DFT results

Compound, Symmetry, System, Theory, Remark, Result, measured
Ba2AlTaO6, Fm-3m, -, HSE06 hybrid DFT, -, V/N 12.6 Å3/atom, -
Tl2HgSnS4, I-42m, -, r2SCAN meta-GGA, -, shear modulus μ 11 GPa; modulus of elasticity in tension 28 GPa, -
HfTeS, P2/m, -, r2SCAN+rVV10, -, calculated E_gap 0.00 eV, -
KNbMo2Si6N12, P-62m, -, HSE06 hybrid DFT, -, calculated E_gap 2.32 eV, -
BaHgCdSb2, Pnma, -, HSE06+D3, -, calculated min. direct gap 0.52 eV; crystal density 7.79 g/cm^3; E_compound − E_competing phases 23 meV atom⁻¹, -
Na2CaCrRe2B6P12, Cm, temperature: 300, Boltzmann equation in r2SCAN, -, "κ_l,avg (300 K, phonon BTE, r2SCAN) 16.66 W/mK; r2SCAN phonon thermal conductivity κ_ph in the direction of poorest heat conduction at room temperature 4.61 W/mK; maximum-to-minimum directional phonon thermal conductivity ratio at room temperature from the r²SCAN functional 5.1; average frequency-normalised phonon broadening at room temperature at the r2SCAN level 0.4 %; r2SCAN BTE coherent share of κ_lat at room temperature 1.83 %", -
2H-YCuO2, P63/mmc, -, r2SCAN+U, -, bulk modulus B_0 126 GPa, -
Mg6ZnBe5Si6O24, P1, -, "PBEsol, Reuss's bound at 300 K", -, PBEsol-calculated K_Reuss at room temperature 130.7 GPa, -
Tl2Nb2O7, Ima2, -, "r2SCAN with the gap of HSE06, with independent particles", -, extinction coefficient k of the film at 248 nm 1.40; index of refraction of the film at 248 nm 3.07, -
TiV11Ga3Si, Cm, (31-2) surface, DFT (PBEsol), -, surface energy σ 2.51 J/m2, -
HgGa4P4Se, R3m, -, perturbation theory (r2SCAN), -, AMSET input high-frequency relative permittivity 9.8, -
Pt3B2S6, P6/m, temperature: 300, "Boltzmann equation in PET-MAD, on a structure that the potential relaxed and DFT didn't", -, "mean LTC at room temperature (phonon Boltzmann equation, machine-learned force field) 14.86 W/mK; phonon thermal conductivity in the direction of highest conductivity at room temperature from Boltzmann transport calculations with an ML potential 39.99 W/mK; LTC in the most thermally resistive direction at room temperature from the phonon Boltzmann equation with MLIP force constants 2.29 W/mK; κ_L,max/κ_L,min at room temperature (MLIP, BTE) 17.46; directionally averaged lattice thermal conductivity κ_L of the isotopically pure crystal at room temperature from the phonon BTE with an ML potential 14.99 W/mK; mode-averaged relative phonon linewidth ⟨Γ/ω⟩ (MLFF + BTE, 300 K) 0.75 %", -
Tl2BiInS4, C2/m, -, r2SCAN meta-GGA, -, ε_∞ 10.39; min. optical phonon freq. 36 cm^-1; frequency of the highest optical mode at the Γ point (LO–TO splitting included) 270 cm^-1; highest principal index of refraction 3.30; average Born effective charge of In 4.12 e, -
BaIn2O4, P21/c, -, r2SCAN+rVV10, -, shear modulus μ 49 GPa; modulus of elasticity in tension 130 GPa, -
InF3, R-3c, -, r2SCAN meta-GGA, -, crystal density 4.83 g/cm^3; E_compound − E_competing phases -920 meV atom⁻¹; atomisation energy per atom 4.04 eV per atom, "density = 4.39 g/cm³ (hexagonal, 298 K), cohesive energy = 4.31 eV per atom (heats of formation)"
SrWON2, Pca21, -, r2SCAN+rVV10, -, V/N 12.8 Å3/atom, -
C7N, R3m, -, r2SCAN meta-GGA, -, net magnetic moment μ 0.00 μB/atom, -
CdSc2O4, Cmcm, -, DD-r2SCANH with spin-orbit coupling, -, calculated E_gap 5.64 eV, -
(210)-oriented AgHg2PO4 surface, Pbam, -, r2SCAN meta-GGA, -, surface energy σ 0.56 J/m2, -
Ba3RuH6O, P4/mbm, -, r2SCAN meta-GGA, -, V/N 14.5 Å3/atom, -
TlPb2As2, R-3m, -, rev-vdW-DF2, -, formation enthalpy 0.06 eV per atom, -
Sc5N4F, I4/m, -, r2SCAN meta-GGA, -, "minimum plasma energy over polarizations 4.45 eV; E_p,mid/E_p,max of the three principal plasma energies 0.96; flat-surface absorptance averaged over the solar spectrum 48 %; T_vis (daylight, 200 nm thick film) 4 %; −ε_1/ε_2 at 555 nm 0.00; reflectivity at 555 nm 14 %", -
CaGaO(BO3), Ccc2, -, r2SCAN meta-GGA, -, static dielectric constant κ 6.7, -
ZnBeTe2, Pna21, -, r2SCAN+rVV10, -, shear modulus μ 33 GPa; modulus of elasticity in tension 82 GPa, -
Rb2Mg3Te4, Pm, -, r2SCAN+rVV10, -, formation enthalpy -1.16 eV per atom, -
Cs2LuGaO4, Cc, -, r2SCAN meta-GGA, -, formation enthalpy -2.42 eV per atom, -
Be3V2O8, R3, -, r2SCAN meta-GGA, -, crystal density 3.08 g/cm^3; atomisation energy per atom 6.02 eV per atom, -
MgHgSeS, R3m, -, r2SCAN+rVV10, -, net magnetic moment μ 0.00 μB/atom, -
NaAuSb2, Pna21, -, HSE06 hybrid DFT, -, calculated E_gap 0.46 eV, -
Ni2FeF6, Pbcn, -, r2SCAN+U, -, formation enthalpy -2.37 eV per atom, -
famatinite InGa3As4, -, -, HSE06 hybrid DFT, -, calculated E_gap 0.99 eV, "In0.25Ga0.75As (alloy, F-43m): band gap = 1.18 eV (film, strained on GaAs, optical measurement)"
KTmO2, P63/mmc, -, HSE06 hybrid DFT, 4f levels left out, calculated min. direct gap 5.62 eV, -